Computed values

Crystal	Symmetry	measured	Method	Result
In$_{2}$(CN$_{2}$)$_{3}$	C2/m	-	HSE06	net magnetization 0.00 μ_B/atom
ordered TeIBr	I$\bar{4}$	-	r2SCAN+D4	enthalpy of formation -0.16 eV per atom
HgMo$_{3}$Te$_{2}$Se$_{4}$	P$\bar{6}$m2	-	r2SCAN+rVV10	theoretical density 7.30 g/cm³; signed distance to the hull of all other phases (positive above) 50 meV per atom; cohesive energy of the solid 3.95 eV per atom
ZrBeSi	P$\bar{6}$m2	-	PBEsol	e-ph-limited resistivity at 300 K, minimised over current direction 11.48 μΩ·cm; maximum-to-minimum directional resistivity ratio 1.15; phonon-limited electrical resistivity at 77 K from the Ziman formula 1.04 μΩ·cm; temperature coefficient of the phonon-limited resistivity at 300 K 0.436 % per K; electron mean free time in the Drude model at 300 K 64.5 fs; Drude plasma frequency ω$_{p}$ from PBEsol 2.46 eV
TlBiTe$_{2}$	R$\bar{3}$m	density = 8.06 g/cm³ (rhombohedral, experimental density)	r2SCAN+rVV10	theoretical density 8.00 g/cm³; signed distance to the hull of all other phases (positive above) -36 meV per atom; cohesive energy of the solid 2.82 eV per atom
B2 LaMg	-	-	r²SCAN	theoretical density 4.31 g/cm³; signed distance to the hull of all other phases (positive above) -8 meV per atom; cohesive energy of the solid 2.95 eV per atom; DOS(E$_{F}$) 1.06 per eV per atom
LuCuAs$_{2}$	P4/nmm	-	r²SCAN	enthalpy of formation -0.84 eV per atom
MgSO$_{4}$	I4$_{1}$/amd	MgSO4 (phase not stated): static permittivity = 8.2 (at 1.6 MHz)	r²SCAN	static ε$_{r}$ 9.6